First-principles data

Q: What does r²SCAN give for the α-ThSi2-type LaGe2(110) surface (I4_1/amd)?
A: The specific surface energy is 0.67 J m-2.

Task: estimate the r²SCAN result for Cu24Al7Pb (Imm2).
Answer: calculated VBM–CBM gap 0.00 eV

Q: What does r2SCAN+rVV10 give for In16BAs15 (I-43m)?
A: The K_0 is 60 GPa.

Q: What does r²SCAN give for the (113) surface of Ca2TmCu6Ge6 (Fmmm)?
A: The specific surface energy is 1.12 J m-2.

Q: What does HSE06 give for CsMgScTe3 (Cmcm)?
A: The calculated VBM–CBM gap is 2.02 eV.

Task: estimate the r2SCAN+rVV10 result for the (011) surface of VCr2C2 (Cmcm).
Answer: work function 4.07 eV

Task: estimate the r²SCAN result for the (100) surface of Nd3TlN (Pm-3m).
Answer: specific surface energy 1.01 J m-2

Q: What does r2SCAN+rVV10 give for Cu2MgSiTeSe3 (Cm)?
A: The magnetic moment per atom is 0.00 μB/atom.

Task: estimate the HSE06 result for Cd3BeS4 (I-42m).
Answer: calculated E_g^dir 2.71 eV and calculated band gap with SOC 2.69 eV

Task: estimate the r²SCAN result for Sc20O19 (I4/m).
Answer: crystal density 4.53 g/cm^3, formation energy with respect to competing phases 86 meV per atom, cohesive energy per atom 6.50 eV per atom and DOS(E_F) 0.41 per eV per atom

Task: estimate the GGA-PBEsol result for HfTa5C6 (C2/m).
Answer: modulus of rigidity 227 GPa and Young's modulus E 554 GPa

Task: estimate the r2SCAN, from the Fermi surface result for NdNiAl2 (Cmcm).
Answer: directionally averaged Drude plasma energy 3.74 eV

Q: What does r2SCAN+rVV10 give for kesterite Cu2MgSnSe4?
A: The K_0 is 62 GPa.

Task: estimate the r²SCAN result for Al7Ru8IrO32 (P-1).
Answer: modulus of rigidity 114 GPa and Young's modulus E 295 GPa

Q: What does the study of a defect (r2SCAN, against HSE06's band edges) give for Ru on Ta's site in Ta3O6N (Cm)?
A: The ΔE_f of the defect at midgap under optimal growth conditions for its formation is 5.13 eV.

Task: estimate the HSE06 result for SmTiO3Cl (C2/m) (remark: 4f levels left out).
Answer: calculated VBM–CBM gap 4.98 eV